First-principles data

The (1 0 0) surface of CaGa4 [I4/mmm, No. 139] was studied in r²SCAN, where its surface energy γ equals 0.72 J/m².